First-principles data

[hybrid DFT (HSE06)] Ni4 Rh1 Ta1 (space group No. 216): computed energy gap = 0.00 eV
[MACE-MPA-0 (machine-learned potential)] Cd2Zn2Se3Te (space group Pm), neutral Cd-on-Te antisite (next to 1 Cd and 3 Zn), 32-atom cell, from the pure elements: formation energy E_f = 2.51 eV
[hybrid DFT (HSE06)] CaCuBi (space group P63mc), (10-10) surface, 15.9 Å film (remark: doubtful): computed direct band gap = 0.225 eV
[hybrid DFT (HSE06)] RbLiHgF6 (space group P312), (11-20) surface, 8.1 Å film (remark: doubtful: it includes the strain energy of another functional's geometry): surface energy σ = -0.06 J/m^2
[DFT (PBEsol)] KRb2Pb2Cl8 (space group P-1): ΔEf = -1.44 eV per atom
[vdW-DF2] Cu1 Ir2 Sc3 (space group No. 65): electronic density of states near the Fermi level (within about 0.4 eV) = 0.552 states/eV per atom
[hybrid DFT (HSE06)] In2S3 (space group Cm), neutral In vacancy, 35-atom cell (remark: doubtful): computed largest energy gap near the Fermi level = 1.022 eV; vs measured: undoped In2S3 (β, I41/amd): band gap 2.0 eV
[HISS] Rh1 Ru1 Te4 (001) surface (space group No. 14), 12.8 Å film (remark: doubtful: it includes the strain energy of another functional's geometry): surface energy σ = 0.59 J/m^2
[HSE06+D3(BJ)] 1T-tin(IV) selenide, substitutional Zr on the Sn site, 1 in 9: computed largest energy gap near the Fermi level = 1.183 eV, computed energy gap between occupied and unoccupied states = 1.183 eV; vs measured: SnSe2 (P-3m1): band gap 1.0 eV (n-type)
[DFT (r2SCAN)] Ag1 Fe2 Pd6, slab cut parallel to the (001) plane, about 8 Å thick (on the ordered crystal's own axes): electronic density of states near the Fermi level (within about 0.2 eV) = 0.568 states/eV per atom, spin polarisation of the electronic states near the Fermi level = -53.99 %, largest local spin magnetic moment μ_spin = 3.599 μ_B
[DFT (r2SCAN)] Ge2 Ir2 La1 Mg1 (10-10) surface (space group No. 164), 3.7 Å film: electronic density of states near the Fermi level (within about 0.2 eV) = 0.527 states/eV per atom
[HSE06+D3(BJ)] As2S5 (space group C2/c), Se substituting for S (site 2 of 3), 5% Se: computed largest energy gap near the Fermi level = 2.038 eV, computed energy gap between occupied and unoccupied states = 2.038 eV; vs measured: undoped As2S5 (amorphous): optical gap 2.2 eV (optical absorption edge)
[r2SCAN-L] Mo1 V4 (0001) surface (space group No. 166), 17.4 Å film (remark: doubtful: it includes the strain energy of another functional's geometry): surface energy σ = 3.10 J/m^2
[HISS] Ge1 In1 La3 (space group No. 69), substitutional Zn on the In site, 1 in 6: electronic density of states near the Fermi level (within about 0.4 eV) = 0.601 states/eV per atom
[SevenNet-l3i5 (machine-learned potential)] Mg2Si (space group Fm-3m), (111) surface, 3.7 Å film: surface energy σ = 0.61 J/m^2
[SCAN] ZrP (zirconium monophosphide) (space group No. 160), neutral Zr self-interstitial, 28-atom cell: electronic density of states near the Fermi level (within about 0.4 eV) = 0.334 states/eV per atom